Calculated properties

the barium zirconium telluride BaZrTe₃ in Cmmm was studied in r²SCAN, where its frequency of the lowest Γ-point optical mode (negative values denote imaginary frequencies) equals -35.81 cm^-1.
Within PBEsol, the calcium nickel oxide CaNi₄O₈ in R3̄m is found to have a frequency of the lowest Γ-point optical mode (negative values denote imaginary frequencies) of 137.9 cm^-1.
NiAs-type VS was studied in PBEsol, where its frequency of the lowest Γ-point optical mode (negative values denote imaginary frequencies) equals 208.0 cm^-1.
Zn₄Hg₂S₃Se₃ in P3m1 (+2% uniaxial strain along [0001], other dimensions held) was studied in PBEsol, where its frequency of the lowest Γ-point optical mode (negative values denote imaginary frequencies) equals 22.99 cm^-1.